## gas-phase reaction W(CH3)6 + HCl → W(CH3)5Cl + CH4
ωB97M-V//ωB97X-D3(BJ) results
Eckart κ(T) for the highest transition state at T = 100 °C: 1.1
Eckart κ(T) for the highest transition state at T = 200 °C: 1
Eckart κ(T) for the highest transition state at T = 300 °C: 1
Eckart κ(T) for the highest transition state at T = 400 °C: 1

## ZrF4 + SiCl4 → ZrClF3 + SiCl3F (gas-phase ligand exchange)
ωB97M-V//ωB97X-D3(BJ) results
Eckart κ(T) for the highest transition state at T = 100 °C: 1
Eckart κ(T) for the highest transition state at T = 200 °C: 1
Eckart κ(T) for the highest transition state at T = 300 °C: 1
Eckart κ(T) for the highest transition state at T = 400 °C: 1

## gas-phase abstraction Co(EtCp)2 + H → Co(cyclo[C(CH2CH2)CHCHCHCH])(EtCp) + H2
ωB97M-V//ωB97X-D3(BJ) results
Eckart κ(T) for the highest transition state at T = 100 °C: 3.7
Eckart κ(T) for the highest transition state at T = 200 °C: 2.2
Eckart κ(T) for the highest transition state at T = 300 °C: 1.7
Eckart κ(T) for the highest transition state at T = 400 °C: 1.5

## RhCl(CO)2 + GeH4 → RhH(GeH3)Cl(CO)2 (gas phase, oxidative addition)
ωB97M-V//ωB97X-D3(BJ) results
Eckart κ(T) for the highest transition state at T = 100 °C: 1
Eckart κ(T) for the highest transition state at T = 200 °C: 1
Eckart κ(T) for the highest transition state at T = 300 °C: 1
Eckart κ(T) for the highest transition state at T = 400 °C: 1

## oxidative addition of H2O to Ir(hfac)(CO) in the gas phase, giving IrH(hfac)(OH)(CO), hfac: hexafluoroacetylacetonate
ωB97M-V//ωB97X-D3(BJ) results
Eckart κ(T) for the highest transition state at T = 100 °C: 1
Eckart κ(T) for the highest transition state at T = 200 °C: 1
Eckart κ(T) for the highest transition state at T = 300 °C: 1
Eckart κ(T) for the highest transition state at T = 400 °C: 1

## gas-phase silyl group transfer between ReCl5 and SiHCl3 producing Re(SiCl3)Cl4 and HCl
ωB97M-V//ωB97X-D3(BJ) results
Eckart κ(T) for the highest transition state at T = 100 °C: 1.6
Eckart κ(T) for the highest transition state at T = 200 °C: 1.3
Eckart κ(T) for the highest transition state at T = 300 °C: 1.2
Eckart κ(T) for the highest transition state at T = 400 °C: 1.1

## gas-phase protolysis RuCp2 + PH3 → Ru(PH2)Cp + CpH
ωB97M-V//ωB97X-D3(BJ) results
Eckart κ(T) for the highest transition state at T = 100 °C: 1
Eckart κ(T) for the highest transition state at T = 200 °C: 1
Eckart κ(T) for the highest transition state at T = 300 °C: 1
Eckart κ(T) for the highest transition state at T = 400 °C: 1